First-principles data

RuCo2Ni3Al6 (P2/m), (100) surface, 6.0 Å film by r²SCAN (remark: doubtful: the cell isn't fully relaxed) -> D(E) averaged from about 0.2 eV below to about 0.2 eV above EF 0.526 states/eV per atom, spin polarization near the Fermi level -12.26 %, maximum local spin moment 1.269 μB